{"formula": "Ni₃Si (trinickel silicide)", "sg": "Pm3̄m", "case": "Pt diffusion by exchange with a vacancy, substitutional on the Ni site, paired with V_Ni", "xc": "optB86b-vdW on r2SCAN geometries", "remark": "not checked against measurements", "solute–vacancy binding energy (positive = attractive) [eV]": 0.21}
{"formula": "CoSi₂ (cobalt disilicide)", "sg": "Fm3̄m", "case": "Ca diffusion by exchange with a vacancy, substitutional on the Si site, paired with V_Si", "xc": "PBEsol on r2SCAN geometries", "remark": "not checked against measurements; the host rearranges differently round the pair and the lone vacancy", "solute–vacancy binding energy (positive = attractive) [eV]": 3.25}
{"formula": "RuTi", "sg": "Pm-3m", "case": "Re migration by the vacancy mechanism, on Ti's site, paired with a vacancy of Ti", "xc": "RPBE on r2SCAN geometries", "remark": "not checked against measurements; may not be converged with the cell's size", "solute–vacancy binding energy (positive = attractive) [eV]": 0.29}
{"formula": "ZrC (zirconium monocarbide)", "sg": "Fm3̄m", "case": "Sn diffusion by exchange with a vacancy, substitutional on the Zr site, paired with V_Zr", "xc": "DFT-r2SCAN", "remark": "not checked against measurements", "solute–vacancy binding energy (positive = attractive) [eV]": 2.23}
{"formula": "MoSi₂ (molybdenum disilicide)", "sg": "I4/mmm", "case": "Zr diffusion by exchange with a vacancy, substitutional on the Mo site, paired with V_Mo", "xc": "DFT-r2SCAN", "remark": "not checked against measurements; may not be converged with the cell's size", "solute–vacancy binding energy (positive = attractive) [eV]": 0.10}
{"formula": "ScAl", "sg": "Pm3̄m", "case": "Mo diffusion by exchange with a vacancy, substitutional on the Al site, paired with V_Al", "xc": "DFT-r2SCAN", "remark": "not checked against measurements", "solute–vacancy binding energy (positive = attractive) [eV]": -0.16}
{"formula": "Ni₂Si (dinickel silicide)", "sg": "Pnma", "case": "Cr diffusion by exchange with a vacancy, substitutional on the Ni site, paired with a Ni vacancy, b < a < c setting", "xc": "optB86b-vdW on r2SCAN geometries", "remark": "not checked against measurements", "solute–vacancy binding energy (positive = attractive) [eV]": 0.10}
{"formula": "TaB2", "sg": "P6/mmm", "case": "In migration by the vacancy mechanism, on Ta's site, paired with a vacancy of Ta", "xc": "PBEsol on r2SCAN geometries", "remark": "not checked against measurements", "solute–vacancy binding energy (positive = attractive) [eV]": 0.18}